Relaxed structures from a DFT study of these cases:
- an O vacancy with added N near the interface of Al2O3 on In0.5Ga0.5As(110)
- an O vacancy near the interface of Al2O3 on In0.5Ga0.5As(110)

They can include metastable forms and reference structures, such as a clean host or a free molecule. Learned potentials proposed many of the starting structures, and made any amorphous part.

A periodic cell (Al60As54Ga30H4In24NO89, charge +1), relaxed in r2SCAN:
262
Lattice="11.849 0 0 0 12.4576 0 0.4713 -0.3127 30.4117" pbc="T T T"
As 1.642 4.11 0.148
As 1.613 8.217 0.207
As 7.355 8.27 0.181
As 1.622 12.412 0.325
As 7.819 4.161 0.441
Ga 3.081 6.175 0.495
Ga 9.07 1.917 0.65
Ga 8.898 6.473 0.672
Ga 8.931 10.044 0.725
As 7.724 12.29 0.806
Ga 2.739 2.073 0.877
Ga 2.713 10.278 0.858
H 8.531 12.305 2.088
In 0.209 4.109 2.359
In 6.109 4.146 2.499
In 0.269 8.202 2.465
In 6.049 8.188 2.467
In 0.154 12.337 2.508
As 10.474 2.011 2.648
As 4.448 2.094 2.628
As 4.423 6.141 2.59
As 10.431 6.184 2.575
As 4.393 10.229 2.646
As 10.434 10.221 2.65
In 5.832 12.372 2.699
As 1.682 4.077 4.582
As 7.653 4.063 4.63
Ga 9.024 6.145 4.646
As 7.618 8.196 4.595
As 1.721 12.358 4.639
Ga 3.055 2.014 4.697
Ga 8.986 1.973 4.665
Ga 3.113 6.113 4.668
As 1.73 8.178 4.659
Ga 3.059 10.266 4.733
Ga 8.979 10.268 4.658
As 7.588 12.354 4.681
As 10.348 1.95 6.745
In 6.055 4.035 6.722
In 11.943 4.031 6.669
As 4.44 6.096 6.745
As 10.357 6.111 6.738
In 0.104 8.184 6.717
In 6.039 8.172 6.696
As 10.36 10.267 6.706
In 0.11 12.345 6.701
As 4.432 1.971 6.764
As 4.445 10.254 6.781
In 6.027 12.347 6.789
Ga 8.997 1.933 8.832
Ga 3.045 1.955 8.819
As 1.665 4.016 8.787
As 7.643 4.012 8.823
Ga 3.039 6.089 8.775
Ga 9.002 6.096 8.816
As 1.677 8.168 8.835
As 7.64 8.167 8.784
Ga 3.055 10.237 8.829
Ga 9.003 10.246 8.761
As 1.7 12.322 8.796
As 7.632 12.317 8.859
As 4.443 6.067 10.808
As 10.347 10.229 10.826
As 4.426 1.923 10.893
As 10.335 1.904 10.938
In 6.032 3.985 10.89
In 11.935 3.982 10.887
As 10.349 6.075 10.921
In 6.034 8.142 10.851
As 4.439 10.211 10.891
In 6.012 12.309 10.925
In 11.962 12.304 10.873
In 11.957 8.153 10.952
Ga 3.08 6.039 12.834
Ga 8.877 10.242 12.794
As 1.761 3.961 12.935
As 1.774 12.261 12.93
Ga 3.126 1.886 12.995
Ga 8.946 1.872 13.013
As 7.605 3.974 13.003
Ga 8.958 6.059 12.975
As 7.569 8.132 12.976
Ga 3.144 10.194 12.987
As 1.736 8.119 13.057
As 7.515 12.292 13.068
As 10.297 10.18 14.739
In 11.864 12.245 14.832
As 4.539 6.029 14.854
As 10.432 1.913 15.028
In 12.009 3.956 14.977
As 10.371 5.993 15.016
As 4.48 1.858 15.143
In 11.854 8.138 15.061
In 6.026 8.192 15.12
In 6.111 3.88 15.155
As 4.351 10.211 15.162
In 6.191 12.256 15.409
Ga 2.967 5.726 16.58
Ga 2.47 10.083 16.868
Ga 9.117 10.175 16.867
As 1.538 -0.105 17.008
Ga 2.883 1.912 17.006
As 7.967 3.699 17.069
Ga 9.002 5.924 17.07
As 7.648 8.009 17.168
As 1.457 4.039 17.289
As 7.91 -0.171 17.429
Ga 9.685 1.652 17.406
As 0.392 8.732 17.618
H 3.326 9.333 18.12
N 10.666 9.854 18.131
O 3.307 6.629 18.208
H 7.154 3.808 18.349
O 10.897 2.87 18.504
O 3.43 1.465 18.899
O 9.953 5.545 18.89
O 10.526 0.526 18.994
O 4.916 4.143 19.078
Al 11.091 11.372 19.147
Al 11.332 4.489 19.212
Al 2.143 0.17 19.348
Al 3.818 8.02 19.283
Al 3.732 5.376 19.413
O 5.248 9.116 19.476
Al 7.096 8.514 19.568
O 8.151 9.93 19.587
Al 9.831 9.115 19.684
O 0.854 11.266 19.828
O 8.804 7.711 19.878
Al 11.211 1.856 19.998
Al 4.012 2.745 19.98
O 6.323 11.611 20.06
O 2.75 4.137 20.231
O 3.277 11.267 20.172
O 1.147 1.42 20.292
Al 6.218 4.086 20.31
Al 8.979 6.079 20.277
O 4.537 6.673 20.303
O 2.3 8.377 20.315
Al 4.935 10.63 20.343
O 5.927 2.358 20.366
O 0.669 5.701 20.38
O 7.319 5.455 20.478
Al 1.945 10.119 20.551
Al 6.34 0.734 20.744
O 11.299 8.549 20.713
O 10.137 10.785 20.69
Al 8.148 11.249 20.695
O 10.938 3.63 20.805
Al 0.807 7.414 20.874
O 8.078 0.587 21.072
O 6.715 8.017 21.33
Al 1.639 4.644 21.513
Al 5.873 6.427 21.485
O 10.686 1.204 21.68
O 3.565 2.186 21.664
Al 1.881 1.829 21.831
O 5.365 4.606 21.794
O 9.809 5.967 21.89
Al 11.208 9.99 21.96
O 5.261 0.446 22.055
O 5.014 10.212 22.099
Al 9.027 1.446 22.23
O 1.227 9.99 22.158
Al 10.189 4.244 22.29
O 7.805 10.524 22.339
O 1.151 3.237 22.549
Al 6.506 9.287 22.525
O 8.741 3.173 22.621
O 2.631 5.487 22.693
O 0.583 7.078 22.689
O 1.436 0.528 22.97
Al 4.836 1.995 22.993
Al 10.645 7.196 22.996
Al 11.486 0.453 23.065
O 5.163 6.674 23.072
O 10.445 8.922 23.175
Al 4.784 11.635 23.229
Al 4.341 5.08 23.295
O 11.049 11.274 23.28
O 8.953 0.472 23.705
O 11.138 4.42 23.747
Al 1.988 9.7 23.724
O 2.902 8.214 23.825
O 6.46 1.988 23.884
Al 1.98 6.657 23.906
Al 7.987 11.408 23.911
O 4.296 3.461 24.011
O 4.105 0.758 24.142
Al 7.594 3.327 24.126
O 3.245 10.916 24.135
O 6.189 8.753 24.152
O 6.289 11.71 24.169
Al 0.475 3.028 24.327
O 11.192 1.591 24.373
Al 4.553 7.695 24.366
Al 2.367 0.605 24.496
O 6.904 4.786 24.642
O 10.158 6.76 24.628
Al 10.735 10.073 24.59
O 3.648 6.06 24.882
O 0.714 9.723 24.91
O 8.881 10.307 24.94
O 2.087 2.28 24.958
Al 9.504 1.306 25.239
Al 6.015 0.672 25.286
Al 11.26 5.381 25.278
O 8.829 2.955 25.353
O 0.94 6.434 25.391
Al 3.72 2.849 25.564
O 12.113 3.881 25.88
Al 6.583 8.549 25.879
O 2.082 -0.164 26.043
O 7.74 0.507 25.965
Al 3.359 11.067 25.972
O 7.552 7.051 26.058
O 4.842 8.233 26.086
Al 9.301 7.078 26.161
O 5.024 1.842 26.327
Al 6.868 5.356 26.279
O 4.968 11.533 26.293
O 10.789 10.363 26.362
Al 3.809 5.659 26.624
O 3.016 4.039 26.729
O 10.225 5.694 26.771
O 2.544 9.754 26.816
Al 0.671 9.99 26.766
Al 9.003 10.144 26.777
O 10.106 1.458 26.883
O 7.158 9.863 26.906
O 5.397 5.502 27.08
Al 1.208 6.863 27.144
Al 9.007 3.095 27.158
Al 1.351 3.711 27.276
O 9.471 8.416 27.29
O 2.928 7.01 27.416
O 7.752 4.355 27.476
Al 3.768 8.607 27.489
O 12.171 8.32 27.583
Al 7.943 0.385 27.733
Al 5.787 10.78 27.683
Al 1.779 0.355 27.819
O 0.965 2.008 27.819
O 0.771 5.319 27.96
O 0.513 11.497 27.959
O 9.096 11.506 27.98
Al 4.973 1.259 28.083
Al 11.106 1.893 28.25
O 6.302 -0.076 28.297
O 3.412 0.582 28.262
O 8.058 2.037 28.273
O 10.425 3.546 28.321
Al 10.882 5.249 28.361
O 4.765 9.622 28.456
Al 10.686 8.289 28.628
Al 6.965 3.368 28.848
Al 10.741 11.515 28.797
O 5.439 2.628 29.01
O 10.527 6.642 29.363
O 10.709 0.745 29.511
O 10.595 9.846 29.501
H 4.625 5.874 29.763

A periodic cell (Al60As54Ga30H4In24NO89, charge +2, net moment 1 μB), relaxed in r2SCAN:
262
Lattice="11.849 0 0 0 12.4576 0 0.4713 -0.3127 30.4117" pbc="T T T"
As 1.659 4.12 0.154
As 1.616 8.222 0.241
As 7.371 8.266 0.197
As 1.637 12.423 0.325
As 7.822 4.142 0.426
Ga 3.094 6.188 0.509
Ga 9.078 1.903 0.651
Ga 8.906 6.458 0.679
Ga 8.95 10.035 0.743
As 7.734 12.28 0.808
Ga 2.758 2.085 0.882
Ga 2.721 10.289 0.867
H 8.538 12.299 2.093
In 0.23 4.123 2.363
In 6.13 4.163 2.504
In 0.283 8.212 2.505
In 6.068 8.204 2.48
In 0.179 12.356 2.512
As 10.491 2.026 2.645
As 4.47 2.111 2.636
As 4.442 6.16 2.605
As 10.445 6.192 2.59
As 4.41 10.243 2.651
As 10.459 10.239 2.667
In 5.849 12.386 2.704
As 1.709 4.11 4.588
As 7.677 4.1 4.641
As 7.649 8.23 4.605
As 1.751 12.392 4.643
Ga 3.083 2.05 4.704
Ga 9.008 2.007 4.662
Ga 3.137 6.148 4.684
Ga 9.051 6.18 4.664
As 1.747 8.209 4.712
Ga 3.08 10.295 4.735
Ga 9.011 10.3 4.675
As 7.616 12.384 4.684
In 0.143 -0.062 6.7
As 10.385 2.002 6.737
In 0.124 4.085 6.67
In 6.086 4.09 6.735
In 6.074 8.219 6.698
As 10.396 10.316 6.736
In 6.056 -0.066 6.783
As 4.469 2.022 6.774
As 4.468 6.151 6.765
As 10.389 6.162 6.77
In 0.142 8.232 6.796
As 4.474 10.296 6.78
As 1.744 -0.066 8.79
As 7.679 -0.065 8.848
Ga 3.08 2.034 8.819
Ga 9.049 2.004 8.821
As 1.702 4.09 8.784
As 7.689 4.075 8.838
Ga 3.075 6.154 8.796
Ga 9.043 6.162 8.849
As 7.683 8.228 8.79
Ga 3.085 10.304 8.818
Ga 9.036 10.308 8.784
As 1.707 8.234 8.959
As 4.492 6.129 10.818
In 6.07 8.208 10.838
As 4.515 10.309 10.835
In 0.168 -0.077 10.863
In 6.027 -0.012 10.87
As 4.424 2.04 10.919
As 10.421 1.996 10.913
In 6.098 4.061 10.914
In 12.008 4.075 10.894
As 10.384 10.322 10.877
As 10.388 6.135 10.993
In 11.947 8.229 11.086
Ga 8.876 10.338 12.803
Ga 3.227 6.075 12.889
Ga 3.274 10.319 12.931
As 1.799 12.323 12.936
As 7.596 0.001 12.96
Ga 3.091 1.997 13.008
Ga 9.04 2 12.966
As 1.745 4.09 12.993
As 7.693 4.069 13.029
As 7.618 8.213 12.953
Ga 9.007 6.186 13.051
As 1.928 8.217 13.187
In 11.891 -0.122 14.851
As 4.597 5.993 14.924
As 10.024 10.511 14.908
As 10.482 2.038 15.028
In 6.063 8.138 15.048
As 4.714 10.354 14.954
As 4.432 1.968 15.138
In 6.152 3.907 15.137
In 11.993 4.174 15.069
In 6.206 0.026 15.19
As 10.301 6.213 15.233
As 1.75 8.249 15.646
In 11.111 8.579 16.198
Ga 2.759 6.119 16.48
Ga 2.967 10.205 16.576
As 1.647 12.259 16.929
Ga 2.832 1.982 17.017
As 7.92 3.653 17.128
Ga 8.743 10.183 17.074
As 7.846 -0.015 17.242
Ga 8.883 5.884 17.175
As 7.463 7.965 17.246
As 1.498 4.165 17.305
Ga 9.744 1.755 17.399
H 3.207 9.466 18.016
N 10.408 9.774 18.074
O 3.328 6.678 18.211
H 7.058 3.62 18.37
O 10.903 2.853 18.52
O 10.523 0.471 18.903
O 3.358 1.485 18.871
O 9.925 5.557 18.942
Al 11.058 11.28 18.954
O 4.914 4.124 19.071
Al 11.315 4.482 19.24
Al 2.112 0.128 19.302
Al 3.707 5.35 19.337
Al 3.79 7.974 19.346
O 5.144 9.124 19.479
Al 6.991 8.559 19.631
O 5.951 11.84 19.604
Al 9.788 9.076 19.674
O 7.997 10.016 19.707
O 0.79 11.159 19.677
O 8.708 7.739 19.907
Al 11.183 1.791 19.986
Al 4 2.729 19.963
O 2.742 4.12 20.213
O 2.209 8.355 20.226
Al 4.858 10.71 20.24
O 3.167 11.272 20.189
O 1.101 1.332 20.28
Al 6.19 4.081 20.329
Al 8.926 6.1 20.31
O 4.482 6.624 20.334
O 5.934 2.356 20.378
O 0.643 5.668 20.393
O 7.277 5.46 20.491
Al 1.873 10.092 20.501
Al 6.286 0.685 20.624
O 11.28 8.498 20.661
O 10.158 10.725 20.683
O 10.907 3.585 20.807
Al 0.776 7.369 20.909
Al 8.401 11.175 20.907
O 8.026 0.47 21.034
O 6.636 8.018 21.355
Al 1.642 4.604 21.504
Al 5.829 6.405 21.506
O 10.605 1.134 21.634
O 3.549 2.138 21.633
Al 1.866 1.776 21.802
O 5.34 4.579 21.812
O 9.774 5.946 21.901
O 5.302 0.427 22.024
Al 11.212 9.926 21.956
O 5.042 10.265 22.002
O 1.204 9.949 22.125
Al 8.946 1.408 22.199
Al 10.155 4.21 22.282
O 7.825 10.502 22.441
O 1.134 3.189 22.515
Al 6.469 9.31 22.535
O 8.699 3.137 22.599
O 2.6 5.454 22.699
O 0.554 7.058 22.702
O 1.397 0.487 22.945
Al 11.442 0.417 23.028
Al 4.839 1.967 22.956
Al 10.614 7.151 23.021
O 5.141 6.637 23.099
O 10.419 8.88 23.159
Al 4.761 11.633 23.177
Al 4.314 5.048 23.303
O 11.019 11.232 23.255
O 8.934 0.447 23.684
O 11.12 4.399 23.729
Al 1.969 9.671 23.704
O 2.876 8.182 23.806
O 6.44 1.95 23.887
Al 1.959 6.621 23.921
O 4.276 3.422 23.994
Al 7.944 11.421 24.032
O 4.075 0.729 24.09
Al 7.561 3.295 24.121
O 6.126 8.754 24.149
O 3.233 10.878 24.098
O 6.231 11.671 24.16
O 11.171 1.571 24.328
Al 0.462 3.003 24.299
Al 4.521 7.669 24.374
Al 2.34 0.575 24.467
O 6.885 4.759 24.637
O 10.129 6.728 24.646
Al 10.708 10.038 24.585
O 2.063 2.249 24.932
O 3.606 6.031 24.889
O 0.691 9.696 24.885
O 8.866 10.263 24.965
Al 9.515 1.294 25.205
Al 5.959 0.626 25.279
O 8.807 2.922 25.337
Al 11.233 5.345 25.282
O 0.909 6.403 25.395
Al 3.695 2.818 25.546
O 7.719 0.409 25.915
O 12.088 3.841 25.86
Al 6.554 8.527 25.873
Al 3.341 11.03 25.939
O 2.068 -0.196 26.014
O 7.526 7.029 26.05
O 4.819 8.192 26.094
Al 9.274 7.042 26.182
O 4.991 1.806 26.312
Al 6.845 5.33 26.273
O 4.942 11.507 26.284
O 10.778 10.313 26.361
Al 3.783 5.625 26.63
O 2.991 4.003 26.715
O 10.2 5.653 26.778
O 2.526 9.717 26.789
Al 0.658 9.953 26.756
Al 8.991 10.097 26.796
O 10.091 1.42 26.857
O 7.134 9.834 26.906
Al 8.989 3.07 27.141
O 5.373 5.46 27.074
Al 1.185 6.826 27.149
Al 1.327 3.676 27.257
O 9.452 8.376 27.314
O 2.904 6.976 27.425
O 7.737 4.331 27.465
Al 3.743 8.577 27.491
O 12.159 8.288 27.588
Al 7.928 0.342 27.698
Al 5.759 10.754 27.678
Al 1.766 0.324 27.795
O 0.949 1.976 27.802
O 0.505 11.467 27.946
O 0.748 5.276 27.952
O 9.087 11.473 27.976
Al 4.954 1.231 28.075
O 3.394 0.551 28.245
Al 11.088 1.855 28.229
O 8.028 2 28.225
O 6.286 -0.101 28.275
O 10.406 3.505 28.307
Al 10.862 5.209 28.367
O 4.735 9.601 28.452
Al 10.681 8.259 28.642
Al 6.952 3.336 28.834
Al 10.735 11.486 28.793
O 5.424 2.599 29.002
O 10.526 6.607 29.37
O 10.701 0.716 29.498
O 10.596 9.822 29.506
H 4.641 5.896 29.779

A periodic cell (Al60As54Ga30H4In24NO89, charge +1), relaxed in r2SCAN:
262
Lattice="11.849 0 0 0 12.4576 0 0.4713 -0.3127 30.4117" pbc="T T T"
As 1.534 4.014 0.183
As 1.529 8.132 0.23
As 7.34 8.223 0.15
As 7.806 4.098 0.387
As 1.488 12.289 0.372
Ga 2.984 6.078 0.511
Ga 9.066 1.868 0.608
Ga 8.881 6.417 0.638
Ga 8.903 10.024 0.696
As 7.688 12.257 0.784
Ga 2.584 1.951 0.913
Ga 2.624 10.19 0.901
H 8.458 12.272 2.089
In 0.114 4.046 2.396
In 6.035 4.07 2.434
In 5.995 8.121 2.429
In 0.173 8.139 2.474
As 4.349 2.027 2.613
As 4.354 6.075 2.585
As 10.341 6.123 2.593
As 4.332 10.158 2.646
In 0.052 12.262 2.559
As 10.386 1.948 2.667
As 10.336 10.154 2.678
In 5.755 12.317 2.673
As 1.586 4.026 4.609
As 7.531 4.006 4.61
Ga 8.906 6.088 4.646
As 7.5 8.136 4.604
Ga 8.871 1.923 4.675
Ga 2.958 1.961 4.702
Ga 3.026 6.06 4.672
As 1.64 8.127 4.652
Ga 2.971 10.214 4.725
Ga 8.859 10.208 4.674
As 1.625 12.304 4.667
As 7.478 12.301 4.686
In 5.93 3.99 6.709
In 11.821 3.99 6.687
As 10.225 6.066 6.743
In 5.914 8.125 6.706
In 11.824 8.142 6.681
As 10.22 10.223 6.737
In 11.825 12.302 6.706
As 4.306 1.93 6.782
As 10.217 1.912 6.774
As 4.316 6.051 6.773
As 4.331 10.216 6.778
In 5.907 12.311 6.794
Ga 2.893 1.927 8.829
As 1.515 3.986 8.822
As 7.49 3.982 8.831
Ga 2.897 6.056 8.807
Ga 8.852 6.063 8.817
As 1.537 8.141 8.792
As 7.484 8.131 8.816
Ga 2.912 10.212 8.803
Ga 8.841 10.216 8.796
As 1.548 12.293 8.804
Ga 8.85 1.91 8.873
As 7.481 12.298 8.895
As 4.24 1.921 10.921
In 5.865 3.97 10.896
In 11.776 3.97 10.925
As 4.256 6.038 10.875
As 10.182 6.05 10.917
In 5.86 8.108 10.887
In 11.779 8.135 10.867
As 4.291 10.203 10.855
As 10.161 10.216 10.878
In 11.778 12.288 10.862
As 10.164 1.895 11.014
In 5.838 12.315 10.956
Ga 2.916 6.048 12.943
As 1.537 8.127 12.938
Ga 2.949 10.169 12.906
Ga 8.68 10.238 12.862
As 1.59 12.263 12.907
Ga 2.893 1.927 13.001
As 1.514 3.977 13.029
As 7.399 3.968 13.042
Ga 8.773 6.036 12.965
As 7.408 8.104 13.007
Ga 8.743 1.884 13.097
As 7.319 12.311 13.14
In 11.705 12.277 14.829
In 11.659 8.204 14.91
As 10.037 10.265 14.851
As 4.221 6.035 15.044
As 10.169 6.053 14.999
As 4.292 10.143 14.986
In 11.761 3.99 15.117
As 10.17 1.869 15.237
As 4.184 1.956 15.171
In 5.864 3.975 15.19
In 5.886 8.072 15.164
In 5.773 -0.154 15.348
Ga 2.5 6.396 16.777
Ga 2.665 9.901 16.781
As 1.565 12.194 16.873
Ga 8.972 9.954 17.041
Ga 2.6 2.091 17.061
As 7.782 3.776 17.106
Ga 8.885 5.985 17.101
As 0.963 8.197 17.165
As 7.463 7.992 17.329
As 1.238 4.207 17.382
As 7.375 12.17 17.56
Ga 9.396 1.642 17.66
H 3.514 9.739 18.112
N 10.469 9.966 18.132
H 6.882 4.087 18.282
O 3.516 6.735 18.316
Al 11.563 11.374 18.363
O 10.636 0.38 18.71
O 3.419 1.578 18.766
O 9.888 5.659 18.943
O 10.411 2.797 19.06
Al 11.154 4.404 19.104
O 6.041 12.253 19.06
Al 2.312 0.188 19.244
O 4.762 4.36 19.171
Al 3.975 8.051 19.413
O 5.305 9.191 19.414
Al 3.425 5.517 19.659
Al 10.264 9.166 19.702
O 0.96 11.243 19.673
Al 7.091 8.701 19.755
Al 11.239 1.478 19.942
Al 4.061 2.829 19.88
O 8.879 8.095 19.951
Al 5.313 10.839 20.13
O 3.47 11.468 20.133
O 1.187 1.333 20.216
O 6.069 2.524 20.16
Al 6.19 4.285 20.229
O 7.29 10.405 20.194
O 2.647 3.913 20.264
Al 8.969 6.376 20.315
O 2.552 8.668 20.331
Al 6.508 0.882 20.388
O 1.76 6.131 20.392
O 7.334 5.652 20.465
O 4.527 6.744 20.508
Al 2.156 10.341 20.557
O 11.584 8.57 20.742
O 11.606 4.407 20.849
O 10.098 10.586 20.867
O 8.169 0.537 20.968
Al 1.223 7.64 21.009
Al 8.494 11.213 21.143
Al 1.56 4.662 21.461
O 6.786 8.068 21.461
O 10.642 1.257 21.613
O 3.788 2.129 21.569
Al 5.92 6.495 21.573
O 5.536 0.373 21.74
Al 2.065 1.89 21.674
O 5.446 4.638 21.806
O 9.873 6.197 21.893
O 5.17 10.303 21.936
Al 11.356 10.043 22.011
O 1.361 10.088 22.141
Al 8.83 1.596 22.247
Al 10.468 4.508 22.211
O 1.25 3.159 22.501
O 9.112 3.389 22.496
Al 6.617 9.432 22.586
O 0.741 7.148 22.734
O 7.963 10.628 22.702
O 1.604 0.548 22.82
Al 5.161 2.038 22.779
O 2.642 5.316 22.829
Al 11.637 0.547 22.913
Al 10.801 7.301 23.032
Al 4.905 11.709 22.989
O 6.971 2.213 23.056
O 5.251 6.623 23.187
Al 4.406 5.03 23.288
O 10.622 9.01 23.254
O 11.183 11.388 23.291
O 11.4 4.591 23.684
Al 2.075 9.719 23.705
O 9.067 0.611 23.757
O 2.985 8.227 23.849
O 4.329 0.781 23.937
Al 7.85 3.514 23.891
O 4.616 3.405 24.013
Al 2.096 6.614 23.958
O 3.316 10.978 24.063
O 6.238 11.694 24.127
O 11.459 1.692 24.241
Al 0.731 3.117 24.226
O 6.187 8.81 24.182
Al 2.557 0.594 24.342
Al 8.004 11.639 24.266
Al 4.625 7.693 24.407
O 7.097 4.846 24.585
O 10.278 6.81 24.641
Al 10.824 10.195 24.634
O 2.286 2.278 24.857
O 3.695 6.061 24.936
O 0.837 9.839 24.932
Al 9.908 1.533 25.047
O 8.995 10.413 25.062
O 8.961 3.007 25.235
Al 11.392 5.425 25.272
O 1.042 6.47 25.448
Al 5.769 0.268 25.49
Al 3.865 2.838 25.509
O 12.246 3.882 25.813
O 7.541 0.237 25.905
Al 6.646 8.553 25.886
Al 3.343 10.974 25.894
O 2.251 -0.104 25.965
O 7.64 7.07 26.041
O 4.92 8.195 26.147
Al 6.978 5.368 26.221
Al 9.395 7.079 26.159
O 5 1.681 26.317
O 10.885 10.288 26.441
O 4.946 11.355 26.355
O 3.124 3.991 26.714
Al 3.898 5.627 26.651
O 10.193 1.454 26.757
O 10.323 5.684 26.75
O 2.61 9.699 26.839
Al 0.751 9.935 26.798
Al 9.085 10.101 26.84
O 5.503 5.422 27.032
O 7.207 9.832 26.968
Al 9.063 3.075 27.055
Al 1.443 3.688 27.227
Al 1.299 6.83 27.203
O 9.531 8.376 27.34
O 7.853 4.352 27.41
O 3.02 6.958 27.491
Al 3.839 8.559 27.537
Al 7.929 0.317 27.639
O 12.252 8.282 27.632
Al 1.859 0.369 27.712
O 1.02 1.993 27.746
Al 5.823 10.687 27.79
O 0.611 11.514 27.911
O 0.841 5.263 27.963
O 9.148 11.518 27.964
Al 4.98 1.239 28.137
O 8.066 1.992 28.09
Al 11.158 1.871 28.182
O 6.297 -0.118 28.304
O 10.458 3.507 28.253
Al 10.941 5.205 28.345
O 3.427 0.564 28.359
O 4.802 9.545 28.562
Al 7.027 3.354 28.74
Al 10.758 8.252 28.663
Al 10.819 11.501 28.756
O 5.491 2.654 28.936
O 10.738 0.739 29.447
O 10.568 6.585 29.367
O 10.632 9.84 29.492
H 4.511 5.769 29.761
